Calculations on Cs5F4Cl [C2/m, no. 12] (+1.12% shear strain between [100] and [010]) with r²SCAN yield an energy difference ΔE with respect to the unstrained lattice of 0.171 meV per atom and a σ_shear of 0.163 GPa. Calculations on MgCdTe2 [R3m] (-1% uniaxial strain along [0001]) with PET-OMAD-S (machine-learned potential) yield an energy difference ΔE with respect to the unstrained lattice of 0.425 meV per atom and an axial stress under uniaxial loading (tensile positive) of -0.406 GPa. With MEAM (force field), we obtain for alpha-titanium [P6_3/mmc, no. 194] (-2.4% uniaxial strain along [1-100]) an energy difference ΔE with respect to the unstrained lattice of 4.000 meV per atom and an axial stress under uniaxial loading (tensile positive) of -3.065 GPa. Calculations on MgZnSSe [R3m, no. 160] (-2.4% biaxial strain in the (10-10) plane) with GGA-PBEsol yield an energy difference ΔE with respect to the unstrained lattice of 8.453 meV per atom and a mean in-plane stress σ∥ (positive = tensile) of -2.340 GPa. With PET-OMAD-S (machine-learned potential), we obtain for gallium antimonide (GaSb) (+1.2% shear strain between [001] and [110]) an energy difference ΔE with respect to the unstrained lattice of 0.446 meV per atom and a σ_shear of 0.419 GPa. With r²SCAN, we obtain for AuAlS2 [C2/c, no. 15] (+0.75% biaxial strain in the (001) plane) an energy difference ΔE with respect to the unstrained lattice of 0.874 meV per atom and a mean in-plane stress σ∥ (positive = tensile) of 0.985 GPa. Calculations on RbScTe2 [P63/mmc] (+0.8% biaxial strain in the (0001) plane) with DFT-LDA yield an energy difference ΔE with respect to the unstrained lattice of 0.586 meV per atom and a mean in-plane stress σ∥ (positive = tensile) of 0.523 GPa. Calculations on TiCr5 [C2/m, no. 12] (-1.6% biaxial strain in the (010) plane) with MACE-MPA-0 (machine-learned potential) yield an energy difference ΔE with respect to the unstrained lattice of 5.540 meV per atom and a mean in-plane stress σ∥ (positive = tensile) of -4.541 GPa. With GGA-PBEsol, we obtain for Ca2NI [P6_3/mmc, no. 194] (+3% biaxial strain in the (10-10) plane, other dimensions held) an energy difference ΔE with respect to the unstrained lattice of 15.05 meV per atom and a mean in-plane stress σ∥ (positive = tensile) of 3.390 GPa. Calculations on magnesium aluminate (MgAl2O4) [Cmcm, no. 63] (-0.5% uniaxial strain along [001]) with TM yield an energy difference ΔE with respect to the unstrained lattice of 0.288 meV per atom and an axial stress under uniaxial loading (tensile positive) of -1.888 GPa. Calculations on SnSi7 [P-4m2, no. 115] (+2.4% biaxial strain in the (001) plane) with GGA-PBEsol yield an energy difference ΔE with respect to the unstrained lattice of 10.85 meV per atom and a mean in-plane stress σ∥ (positive = tensile) of 3.246 GPa. With SevenNet-l3i5 (machine-learned potential), we obtain for rock-salt scandium monoselenide [Fm-3m, no. 225] (+1.5% biaxial strain in the (110) plane) an energy difference ΔE with respect to the unstrained lattice of 3.091 meV per atom and a mean in-plane stress σ∥ (positive = tensile) of 1.587 GPa. Calculations on alpha-rhombohedral boron (+2.25% uniaxial strain along [11-20], other dimensions held) with MACE-MPA-0 (machine-learned potential) yield an energy difference ΔE with respect to the unstrained lattice of 3.672 meV per atom and an axial stress under uniaxial loading (tensile positive) of 7.061 GPa. With GGA-PBEsol, we obtain for cadmium cyanamide (CdCN2) [R-3m, no. 166] (-1% biaxial strain in the (0001) plane) an energy difference ΔE with respect to the unstrained lattice of 1.083 meV per atom and a mean in-plane stress σ∥ (positive = tensile) of -1.350 GPa. Calculations on B-type yttrium oxide (+2.25% uniaxial strain along [100], other dimensions held) with GGA-PBEsol yield an energy difference ΔE with respect to the unstrained lattice of 4.122 meV per atom and an axial stress under uniaxial loading (tensile positive) of 4.279 GPa. With Stillinger-Weber (force field), we obtain for wurtzite GaN [P63mc] (+2.4% uniaxial strain along [1-100]) an energy difference ΔE with respect to the unstrained lattice of 5.744 meV per atom and an axial stress under uniaxial loading (tensile positive) of 6.737 GPa.